Calculated properties

| Crystal | Space group | Method | Result |
|---|---|---|---|
| ThAg₂Tl₂Te₄ | C2/m | r²SCAN+rVV10 | effective electron mass at 7° to the c direction 0.48 mₑ; electron mass parallel to the b-axis 0.50 mₑ; effective electron mass at 7° to the a* axis 3.2 mₑ |
| ZrAu₂Rb₂Se₄ | C222 | r²SCAN+rVV10 | electron mass parallel to the b-axis 0.25 mₑ; electron effective mass along a 0.28 mₑ; effective electron mass in the c direction 0.31 mₑ |
| GaIBr | P1 | r²SCAN+rVV10 | effective electron mass m*_e (∥ [011]) 0.28 mₑ; effective electron mass at 4° to the a* axis 0.45 mₑ; effective mass of electrons at an angle of 5° to [011̄] 0.69 mₑ |
| Ho₂PrNa₃Se₆ | C2/m | r²SCAN+rVV10 | electron effective mass along a 0.45 mₑ; electron mass parallel to the b-axis 0.45 mₑ; effective electron mass along c* 0.65 mₑ |
| SmNd₂Rb₃O₆ | C2/m | r2SCAN | electron mass parallel to the b-axis 0.61 mₑ; effective electron mass along a* 0.61 mₑ; effective electron mass in the c direction 0.62 mₑ |
| Rb3Bi(PO4)2 | P-3m1 | r2SCAN | conduction-band effective mass parallel to the ab plane 0.47 mₑ; effective electron mass in the c direction 1.5 mₑ |
| SrCa₂P₂O₈ | R3̄m | r2SCAN | conduction-band effective mass parallel to the ab plane 1.8 mₑ; effective electron mass in the c direction 1.4 mₑ |
| C₄₄H₂₄N₄ | P1̄ | r²SCAN+rVV10 | electron effective mass in a direction tilted 17 degrees from the a axis 1.7 mₑ; effective mass of electrons at an angle of 15° to [110] 2.4 mₑ |
| ScDy₂Cs₃Te₆ | C2/m | r²SCAN+rVV10 | electron effective mass along a 0.46 mₑ; electron mass parallel to the b-axis 0.47 mₑ; effective electron mass along c* 0.70 mₑ |
| La2P4O13 | C2/c | r2SCAN | electron effective mass along a 48 mₑ |
| Rb₅I₄Br | I4/mmm | r²SCAN+rVV10 | conduction-band effective mass parallel to the ab plane 0.36 mₑ; effective electron mass in the c direction 0.39 mₑ |
| Rb₂B₁₀O₁₄(OH)₄·H₂O | P1̄ | r2SCAN | electron effective mass in a direction tilted 9 degrees from the a axis 0.53 mₑ; m_e* at 9° from b 0.56 mₑ; effective electron mass at 4° to the ab-plane normal 0.63 mₑ |
| Mo₅Ag₄O₁₇ | P1̄ | r2SCAN | effective mass of electrons at an angle of 11° to [011̄] 2.2 mₑ; effective mass of electrons at an angle of 3° to [011] 5.7 mₑ; effective electron mass at 3° to the a* axis 34 mₑ |
| ThTlRbBr₆ | P3̄1c | r²SCAN+rVV10 | conduction-band effective mass parallel to the ab plane 25 mₑ; effective electron mass in the c direction 9.5 mₑ |
| BeBrCl | Ima2 | r²SCAN+rVV10 | electron effective mass along a 0.53 mₑ; effective electron mass in the c direction 0.61 mₑ; electron mass parallel to the b-axis 0.74 mₑ |
| CuTl₂SbS₄ | I4̄ | r²SCAN+rVV10 | conduction-band effective mass parallel to the ab plane 0.58 mₑ; effective electron mass in the c direction 0.72 mₑ |
| C₁₆H₁₅AgClN₃ | P1̄ | r²SCAN+rVV10 | effective mass of electrons at an angle of 2° to [11̄0] 8.5 mₑ; electron effective mass in a direction tilted 27 degrees from the a axis 13 mₑ |
| Tl2Ag2PuTe4 | C2/m | r²SCAN+rVV10 | electron effective mass in a direction tilted 8 degrees from the a axis 1.4 mₑ; electron mass parallel to the b-axis 2.7 mₑ; effective electron mass at 8° to the ab-plane normal 10 mₑ |
| HfSrO₃ | R3̄ | r2SCAN | conduction-band effective mass parallel to the ab plane 0.48 mₑ; effective electron mass in the c direction 0.45 mₑ |
| DySrSi₄N₇ | P6₃mc | r2SCAN | conduction-band effective mass parallel to the ab plane 0.44 mₑ; effective electron mass in the c direction 0.61 mₑ |
| AlInS₃ | Cmc2₁ | r²SCAN+rVV10 | electron effective mass along a 0.34 mₑ; electron mass parallel to the b-axis 0.45 mₑ; effective electron mass in the c direction 0.47 mₑ |
| OsBaO₄I | C2/m | r²SCAN+rVV10 | electron mass parallel to the b-axis 6.0 mₑ; effective electron mass along c* 7.9 mₑ; electron effective mass along a 13 mₑ |
| LiLa2AgO2S2 | P-4m2 | r2SCAN | conduction-band effective mass parallel to the ab plane 0.42 mₑ; effective electron mass in the c direction 0.61 mₑ |
| Rb₈H₃Cl₄F | R3̄m | r²SCAN+rVV10 | conduction-band effective mass parallel to the ab plane 0.59 mₑ; effective electron mass in the c direction 0.65 mₑ |